According to r2SCAN+rVV10, the reaction O-H* + MoCl5 → O-MoCl4* + HCl at a full inhibitor layer of (3-aminopropyl)triethoxysilane (bound by APTES + H* → SiC7H18NO2* + C2H6O; 1.4 per nm²) on OH-terminated amorphous SiO₂ (4.1 OH nm⁻²) (A = 1.45 nm² per cell) (remark: not checked against measurements; an unconfirmed saddle; one patch of a glass that a learned potential made; the slab has a lower form) has a TS energy relative to separated reactants of 0.09 eV, an Ea from the adsorbed state of 0.75 eV and a shift of the transition-state energy by the inhibitor, inhibited less uninhibited surface, each at its best site of 0.51 eV.